First-principles data

Formula & Space group & Theory & Colour CIELAB (L*) & Colour CIELAB (a*) & Colour CIELAB (b*) & Colour CIELAB (C*) \\
\hline
Mg6Pd10Cu & P-31m & r²SCAN & 80 & 1 & 5 & 6 \\
CaMgAgGa$_{2}$ & I-4m2 & r²SCAN & 80 & -2 & 2 & 3 \\
MgPt$_{5}$Ga & P4/mmm & r²SCAN & 81 & 3 & -4 & 5 \\
SrAuIn & Pnma & r²SCAN & 79 & -2 & -2 & 3 \\
Cu$_{2}$Au$_{6}$Zn & P4$_{2}$/mnm & r²SCAN & 85 & 6 & 18 & 19 \\
YAu$_{4}$Sn & P6/mmm & r²SCAN & 88 & 1 & 4 & 4 \\
Y$_{3}$In$_{3}$HfTe$_{8}$ & R-3m & r2SCAN+rVV10 & 69 & -3 & -2 & 3 \\
Zr$_{4}$Ag$_{3}$ & I4/mmm & r²SCAN & 80 & 0.00 & -3 & 3 \\
Sn$_{3}$IrS$_{8}$ & R-3m & r2SCAN+rVV10 & 58 & 2 & -7 & 7 \\
BaPdCuGa$_{2}$ & P4/nmm & r²SCAN & 84 & 3 & 8 & 9 \\
BaPd$_{3}$Ag$_{2}$ & P6/mmm & r²SCAN & 79 & 2 & 3 & 4 \\
CaRhSi$_{3}$ & I4mm & r²SCAN & 78 & 8 & 4 & 9 \\
ZrRh4Zn2Ga & P4/mmm & r²SCAN & 77 & -3 & 0.00 & 3 \\
Ba$_{3}$Ir$_{2}$Sn$_{4}$ & C2/m & r²SCAN & 71 & -2 & 1 & 2 \\
LiSr$_{2}$InGe$_{2}$ & Pnma & r²SCAN & 78 & 0.00 & -2 & 2 \\
Cs4KMg3F12 & Im-3m & r²SCAN & 20 & -1 & -3 & 3 \\